ZrGeO4 in I41/a by DFT (r2SCAN) => rigidity modulus 98 GPa, E 257 GPa
HfMoMn4Al2 in P4/mmm by DFT (r2SCAN) => rigidity modulus 63 GPa, E 156 GPa
monoclinic sodium manganese dioxide by r²SCAN+U => rigidity modulus 70 GPa, E 172 GPa
Ba2V5As5 in I4/m by DFT (r2SCAN) => rigidity modulus 29 GPa, E 72 GPa
Be3As2 in Ia-3 by DFT (r2SCAN) => rigidity modulus 64 GPa, E 154 GPa
CuSi2O5 in Pmma by r²SCAN+U => rigidity modulus 35 GPa, E 86 GPa
Mn3SiB in Pm-3m by DFT (r2SCAN) => rigidity modulus 72 GPa, E 164 GPa
ordered HfZrMn3In0.5Ga0.5 in R-3m by DFT (r2SCAN) => rigidity modulus 75 GPa, E 178 GPa
NiPdO3 in R-3 by r²SCAN+U => rigidity modulus 85 GPa, E 222 GPa
Cs3RbCaCr3Br6Cl6 in R-3 by r²SCAN+rVV10 => rigidity modulus 19 GPa, E 47 GPa
MoMnSi in Pnma by DFT (r2SCAN) => rigidity modulus 106 GPa, E 266 GPa
LiMg2BiTe in I212121 by r²SCAN+rVV10 => rigidity modulus 17 GPa, E 45 GPa
Ti2GeTc3O12 in I41md by r²SCAN+U => rigidity modulus 106 GPa, E 277 GPa
GaV4S8 in F-43m by DFT (r2SCAN) => rigidity modulus 51 GPa, E 126 GPa
Na4RuO4 in I4/m by DFT (r2SCAN) => rigidity modulus 31 GPa, E 78 GPa
Mg2FeZnGe2 in P4/nmm by DFT (r2SCAN) => rigidity modulus 40 GPa, E 102 GPa